Calculated properties

According to r²SCAN, a neutral O vacancy (site 3 of 3) in Sr3La4O9 [R3] (32-atom cell) has an average outward breathing displacement of the defect's nearest neighbours of 0.182 Å and a largest displacement of a host atom of 0.605 Å.
At the r²SCAN+rVV10 level, intermetallic Sc<sub>4</sub>RuCo [I422] shows a mean density of states in a window of roughly ±0.4 eV centred on E<sub>F</sub> of 0.927 states/eV per atom.
At the DD-RSH-CAM level, W substituting for V in CaV2O6 [C2/c] (1 in 8) (remark: doubtful) shows a computed largest gap near E<sub>F</sub> of 5.469 eV.
According to optPBE-vdW, titanium ditelluride [P6<sub>3</sub>mc] (remark: doubtful) has a mean density of states in a window of roughly ±0.4 eV centred on E<sub>F</sub> of 0.535 states/eV per atom.
According to r²SCAN-L, a neutral V-on-Ca antisite in Ca2VO3 [Immm] (36-atom cell, from the pure elements) (remark: doubtful: it includes the strain energy of another functional's geometry) has a formation enthalpy of 2.48 eV.
At the r²SCAN level, intermetallic BaIr<sub>2</sub>Sn<sub>2</sub> [P4/nmm] shows a formation enthalpy of -0.48 eV atom⁻¹.
According to r²SCAN, a molybdenum-on-vanadium substitution in hafnium vanadium germanide HfV<sub>6</sub>Ge<sub>6</sub> [P6/mmm] (1 out of 18) has a lattice parameter a of 5.162 Å, a unit cell dimension c of 8.396 Å, an average distance from the impurity site to the 10 nearest atoms of 2.629 Å and a lattice volume change on a per-atom basis of 0.514 %.
At the HSE level, an indium-on-magnesium substitution in intermetallic MgAg<sub>4</sub>Al<sub>2</sub> [R-3m] (1 out of 4) shows a ΔE<sub>sub</sub> of 0.81 eV.
At the r²SCAN level, intermetallic Ta<sub>4</sub>Co<sub>7</sub>Ag [R-3m] shows a mean density of states in a window of roughly ±0.4 eV centred on E<sub>F</sub> of 1.059 states/eV per atom, a spin polarisation in the vicinity of the Fermi level of -2.07 % and a largest on-site spin moment of 1.641 μ_B.
According to GGA-PBEsol, Fe5Sn [P2/m] has an atomic volume of 12.4 Å³/atom.
According to r²SCAN+rVV10+SOC, the (001) surface of TlAt [Fm-3m] (3.5 Å film) has a computed smallest direct gap of 1.492 eV.
According to HSE, a lead-on-cadmium substitution (site 2 of 2) in magnesium cadmium telluride MgCd<sub>2</sub>Te<sub>3</sub> [Cc] (1 out of 12) has a ΔE<sub>sub</sub> of 0.98 eV.
According to HSE, ordered Sc<sub>2</sub>Te<sub>2.75</sub>Se<sub>0.25</sub> [C2] has an energy relative to the composition-weighted average of Sc<sub>2</sub>Te<sub>3</sub> and Sc<sub>2</sub>Se<sub>3</sub> in their Fddd forms of 5.666 meV atom⁻¹.
At the HISS level, the (100) surface plane of iron nitride Fe<sub>3</sub>N<sub>2</sub> [Pnma] (film thickness 5.7 Å) shows a magnetic moment per atom of 1.77 μ_B/atom.
At the SCAN+rVV10 level, Na substituting for Ca in CaV2O5 [P21/m] (1 in 4) (remark: doubtful) shows a net μ<sub>spin</sub> per cell of 0.030 μ_B and a largest on-site spin moment of 0.981 μ_B.
According to GGA-PBEsol, a thin (0001)-oriented layer of intermetallic Pt<sub>2</sub>Cu (ca. 13 Å thick, outermost platinum exchanged for gold) has a mean density of states in a window of roughly ±0.2 eV centred on E<sub>F</sub> of 0.571 states/eV per atom.
According to PET-OMAD-S (machine-learned potential), the (110) surface plane of intermetallic Zr<sub>4</sub>AuIn<sub>3</sub> [P4/mmm] (film thickness 8.8 Å) has a surface energy γ of 1.39 J m⁻².
At the r²SCAN level, a neutral missing nitrogen atom (next to 4 In) in indium gallium nitride In<sub>5</sub>GaN<sub>6</sub> [P2] (pure-element reservoirs, 24-atom supercell) shows a formation enthalpy of 1.83 eV.
At the vdW-DF2 level, a neutral missing hafnium atom (next to 6 C) in ordered Hf<sub>1.5</sub>Zr<sub>1.5</sub>C<sub>2</sub>N [P-3m1] (pure-element reservoirs, 36-atom supercell) (remark: doubtful: it includes the strain energy of another functional's geometry) shows a formation enthalpy of 6.54 eV.
At the MACE-MPA-0 (machine-learned potential) level, intermetallic Sc<sub>2</sub>IrPt [P4/mmm] shows a G<sub>Hill</sub> of 47.70 GPa, an E<sub>Hill</sub> of 129.6 GPa, a C11 of 192.4 GPa, a C12 of 129.2 GPa, a C13 of 136.9 GPa and a C33 of 178.6 GPa.
According to GGA-PBEsol, the (100) surface plane of intermetallic Ti<sub>2</sub>CoIn [C2/m] (film thickness 6.2 Å) has a computed energy band gap of 0.00 eV.
According to r²SCAN, the (110) surface plane of intermetallic HfPd<sub>2</sub>In [P4/mmm] (film thickness 9.5 Å) has a mean NN distance of 2.736 Å, a height difference between the highest and lowest nuclei in the film of 7.434 Å and a shortest interatomic distance d<sub>min</sub> of 2.666 Å.
At the r²SCAN+D3(BJ)-ATM level, a phosphorus-on-carbon substitution in scandium carbide Sc<sub>5</sub>C [R-3m] (1 out of 4) shows a mean density of states in a window of roughly ±0.4 eV centred on E<sub>F</sub> of 1.251 states/eV per atom.
At the HSE06+D3(BJ) level, Bi substituting for La in La2SnI2 [R-3m] (1 in 14) shows a ΔE<sub>sub</sub> of 2.23 eV.
According to r²SCAN, a neutral native rubidium interstitial in cesium rubidium aluminum chloride Cs<sub>2</sub>RbAlCl<sub>6</sub> [Fm-3m] (pure-element reservoirs, 30-atom supercell) has a formation enthalpy of 1.28 eV.
At the HSE level, the (001) surface of SrAuP [P213] (6.5 Å film) shows an electron affinity (EA) of 3.35 eV.
At the GGA-PBEsol level, a neutral As-on-Sn antisite (site 3 of 3) in Ba2Au3Sn4As [P-4m2] (30-atom cell, from the pure elements) shows a formation enthalpy of 0.31 eV.
According to r²SCAN, the (101) surface plane of niobium gallium germanide Nb<sub>4</sub>GaGe [P4/mcc] (film thickness 10.0 Å) has an E<sub>vac</sub> − E<sub>F</sub> of 3.92 eV.
At the r²SCAN+SOC level, a hafnium-on-niobium substitution in ordered Ta<sub>0.8</sub>Nb<sub>0.2</sub>W [P4/mmm] (1 out of 4) shows a ΔE<sub>sub</sub> of 0.66 eV.
At the r²SCAN+D3(BJ)+SOC level, the (11-20) surface plane of intermetallic Mo<sub>2</sub>Ru<sub>4</sub>CuAl [R-3m] (film thickness 4.3 Å) (remark: doubtful: it includes the strain energy of another functional's geometry) shows a surface energy γ of 2.97 J m⁻².
At the r²SCAN level, the (100) surface plane of intermetallic V<sub>5</sub>Cr [Cmmm] (film thickness 8.3 Å) shows a mean NN distance of 2.407 Å, a height difference between the highest and lowest nuclei in the film of 6.027 Å and a shortest interatomic distance d<sub>min</sub> of 2.280 Å.
At the GGA-PBEsol level, the (100) surface plane of intermetallic SrAg<sub>3</sub>Ga [I4mm] (film thickness 7.0 Å) shows a surface energy γ of 0.85 J m⁻².